| Crystal | Space group | System | Method | Remark | Result |
|---|---|---|---|---|---|
| LaRh3Ga2 | P6/mmm, no. 191 | at the r2SCAN equilibrium geometry | r2SCAN + Boltzmann transport with a constant mean free path | this method missed its lab check; may not be converged; so anisotropic that a polycrystal's value can lie far from the mean | nH(295 K) from the magnitude of the mean Hall coefficient 2.13 ×10²² cm⁻³; 295 K Hall mobility per nm of MFP 2.56 cm² V⁻¹ s⁻¹ |
| Hf2Co | Fd-3m | r2SCAN structure | LAK + Boltzmann transport with a constant mean free path | the same calculation in r2SCAN missed its lab check | nH(295 K) from the magnitude of the mean Hall coefficient 3.45 ×10²² cm⁻³; 295 K Hall mobility per nm of MFP 0.738 cm² V⁻¹ s⁻¹ |
| CaNiGe2 | Cmcm, no. 63 | r²SCAN geometry, c < a < b setting | HSE06 + Boltzmann transport with a constant mean free path | the same calculation in r2SCAN missed its lab check | nH(295 K) from the magnitude of the mean Hall coefficient 3.89 ×10²² cm⁻³; 295 K Hall mobility per nm of MFP 1.16 cm² V⁻¹ s⁻¹ |
| Pt2Al3 | P-3m1, no. 164 | at the r2SCAN equilibrium geometry | r2SCAN + Boltzmann transport with a constant mean free path | this method missed its lab check | nH(295 K) from the magnitude of the mean Hall coefficient 1.43 ×10²² cm⁻³; 295 K Hall mobility per nm of MFP 2.53 cm² V⁻¹ s⁻¹ |
| Cs2Cu5Se4 | Cmcm, no. 63 | structure optimized with r2SCAN, axes chosen so that b > c > a | r2SCAN + spin-orbit coupling + Boltzmann transport with a constant mean free path | the same calculation in r2SCAN missed its lab check; so anisotropic that a polycrystal's value can lie far from the mean; numerically unsure, as it hardly conducts in one direction | nH(295 K) from the magnitude of the mean Hall coefficient 0.104 ×10²² cm⁻³ |
| NiAs-type IrSn | - | at the r2SCAN equilibrium geometry | LAK + Boltzmann transport with a constant mean free path | the same calculation in r2SCAN missed its lab check | nH(295 K) from the magnitude of the mean Hall coefficient 8.00 ×10²² cm⁻³; 295 K Hall mobility per nm of MFP 0.700 cm² V⁻¹ s⁻¹ |
| antiperovskite Ni3CdN | - | at the r2SCAN equilibrium geometry | HSE06 + Boltzmann transport with a constant mean free path | the same calculation in r2SCAN missed its lab check; the mean Hall coefficient's sign depends on the scattering that is assumed | nH(295 K) from the magnitude of the mean Hall coefficient 5.15 ×10²² cm⁻³; 295 K Hall mobility per nm of MFP 0.958 cm² V⁻¹ s⁻¹ |
| Rb2SbBr6 | Fm-3m, no. 225 | at the r2SCAN equilibrium geometry | r2SCAN + Boltzmann transport with a constant mean free path | this method missed its lab check; without dispersion, so weakly bound layers or chains may lie too far apart | nH(295 K) from the magnitude of the mean Hall coefficient 1.07 ×10²² cm⁻³; 295 K Hall mobility per nm of MFP 0.900 cm² V⁻¹ s⁻¹ |
| Hg | Im-3m | r2SCAN structure | r2SCAN + spin-orbit coupling + Boltzmann transport with a constant mean free path | the same calculation in r2SCAN missed its lab check; the lattice has imaginary phonons at 295 K in one or more functionals | nH(295 K) from the magnitude of the mean Hall coefficient 0.853 ×10²² cm⁻³; 295 K Hall mobility per nm of MFP 3.25 cm² V⁻¹ s⁻¹ |
| Rh2As | Fm-3m, no. 225 | at the r2SCAN equilibrium geometry | r2SCAN + spin-orbit coupling + Boltzmann transport with a constant mean free path | the same calculation in r2SCAN missed its lab check | nH(295 K) from the magnitude of the mean Hall coefficient 2.25 ×10²² cm⁻³; 295 K Hall mobility per nm of MFP 2.67 cm² V⁻¹ s⁻¹ |
| La3Sn4 | Cmcm, no. 63 | r²SCAN geometry, a < b < c setting | r2SCAN + Boltzmann transport with a constant mean free path | this method missed its lab check | nH(295 K) from the magnitude of the mean Hall coefficient 0.630 ×10²² cm⁻³; 295 K Hall mobility per nm of MFP 2.57 cm² V⁻¹ s⁻¹ |
| SrIrP | P213, no. 198 | at the r2SCAN equilibrium geometry | PBEsol + Boltzmann transport with a constant mean free path | the same calculation in r2SCAN missed its lab check | nH(295 K) from the magnitude of the mean Hall coefficient 0.626 ×10²² cm⁻³; 295 K Hall mobility per nm of MFP 2.59 cm² V⁻¹ s⁻¹ |
| L12 PdCu3 | - | at the r2SCAN equilibrium geometry | HSE06 + Boltzmann transport with a constant mean free path | the same calculation in r2SCAN missed its lab check | nH(295 K) from the magnitude of the mean Hall coefficient 28.7 ×10²² cm⁻³; 295 K Hall mobility per nm of MFP 0.248 cm² V⁻¹ s⁻¹ |
| MoZn7 | Fm-3m, no. 225 | at the r2SCAN equilibrium geometry | HSE06 + Boltzmann transport with a constant mean free path | the same calculation in r2SCAN missed its lab check | nH(295 K) from the magnitude of the mean Hall coefficient 2.43 ×10²² cm⁻³; 295 K Hall mobility per nm of MFP 1.58 cm² V⁻¹ s⁻¹ |
| LuB2C2 | P4/mbm | r2SCAN structure | PBEsol + Boltzmann transport with a constant mean free path | the same calculation in r2SCAN missed its lab check | nH(295 K) from the magnitude of the mean Hall coefficient 2.38 ×10²² cm⁻³; 295 K Hall mobility per nm of MFP 1.75 cm² V⁻¹ s⁻¹ |
| Ni3S2 | R32, no. 155 | at the r2SCAN equilibrium geometry | LAK + Boltzmann transport with a constant mean free path | the same calculation in r2SCAN missed its lab check | nH(295 K) from the magnitude of the mean Hall coefficient 5.96 ×10²² cm⁻³; 295 K Hall mobility per nm of MFP 0.604 cm² V⁻¹ s⁻¹ |
| Nb5Ni4P4 | I4/m, no. 87 | at the r2SCAN equilibrium geometry | r2SCAN + Boltzmann transport with a constant mean free path | this method missed its lab check | nH(295 K) from the magnitude of the mean Hall coefficient 3.52 ×10²² cm⁻³; 295 K Hall mobility per nm of MFP 0.756 cm² V⁻¹ s⁻¹ |
| tetragonal Mo2N | - | at the r2SCAN equilibrium geometry | r2SCAN + Boltzmann transport with a constant mean free path | this method missed its lab check; the lattice has imaginary phonons at 295 K in one or more functionals | nH(295 K) from the magnitude of the mean Hall coefficient 4.18 ×10²² cm⁻³; 295 K Hall mobility per nm of MFP 1.83 cm² V⁻¹ s⁻¹ |
| YPdZn | Pnma, no. 62 | r2SCAN-optimized geometry with lattice parameters b < a < c | r2SCAN + Boltzmann transport with a constant mean free path | this method missed its lab check; so anisotropic that a polycrystal's value can lie far from the mean | nH(295 K) from the magnitude of the mean Hall coefficient 2.99 ×10²² cm⁻³; 295 K Hall mobility per nm of MFP 1.30 cm² V⁻¹ s⁻¹ |
| BaPd2As2 | I4/mmm, no. 139 | at the r2SCAN equilibrium geometry | LAK + Boltzmann transport with a constant mean free path | the same calculation in r2SCAN missed its lab check; so anisotropic that a polycrystal's value can lie far from the mean | nH(295 K) from the magnitude of the mean Hall coefficient 12.1 ×10²² cm⁻³; 295 K Hall mobility per nm of MFP 0.273 cm² V⁻¹ s⁻¹ |
| LaIr2Si2 | P4/nmm, no. 129 | at the r2SCAN equilibrium geometry | PBEsol + Boltzmann transport with a constant mean free path | the same calculation in r2SCAN missed its lab check; so anisotropic that a polycrystal's value can lie far from the mean | nH(295 K) from the magnitude of the mean Hall coefficient 2.52 ×10²² cm⁻³; 295 K Hall mobility per nm of MFP 1.68 cm² V⁻¹ s⁻¹ |
| ScGe | Cmcm | r2SCAN structure, axes c < a < b | r2SCAN + spin-orbit coupling + Boltzmann transport with a constant mean free path | the same calculation in r2SCAN missed its lab check; so anisotropic that a polycrystal's value can lie far from the mean | nH(295 K) from the magnitude of the mean Hall coefficient 2.40 ×10²² cm⁻³; 295 K Hall mobility per nm of MFP 1.64 cm² V⁻¹ s⁻¹ |
| Au3In2 | P-3m1, no. 164 | at the r2SCAN equilibrium geometry | HSE06 + Boltzmann transport with a constant mean free path | the same calculation in r2SCAN missed its lab check; the lattice has imaginary phonons at 295 K in one or more functionals | nH(295 K) from the magnitude of the mean Hall coefficient 6.81 ×10²² cm⁻³; 295 K Hall mobility per nm of MFP 0.690 cm² V⁻¹ s⁻¹ |
| Pd5B2 | C2/c | r2SCAN structure, axes b < c < a | LAK + Boltzmann transport with a constant mean free path | the same calculation in r2SCAN missed its lab check | nH(295 K) from the magnitude of the mean Hall coefficient 6.73 ×10²² cm⁻³; 295 K Hall mobility per nm of MFP 0.617 cm² V⁻¹ s⁻¹ |